[PET-OMAD-S (machine-learned potential)] AuCu3-type Tl₃Y (Pm3̄m): longitudinal speed of sound in a polycrystal = 2.678 km/s, transverse speed of sound in a polycrystal = 1.357 km/s, elastic Debye temperature = 153.7 K
[DFT (PBEsol)] BaSrOsH₆ (barium strontium osmium hydride) (F4̄3m): longitudinal speed of sound in a polycrystal = 3.729 km/s, transverse speed of sound in a polycrystal = 2.033 km/s, elastic Debye temperature = 286.8 K